DFT results

- clean TiN(100), reaction Ru(dmbd)(CO)3 → Ru(dmbd)(CO)2* + CO* (dissociative adsorption; dmbd = 2,3-dimethylbutadiene), 1.16 nm² simulation cell: r²SCAN+rVV10 R(Ru-C) in the transition-state geometry, bond broken 2.24 Å, lower bound on the magnitude of the imaginary frequency at the transition state 130 cm⁻¹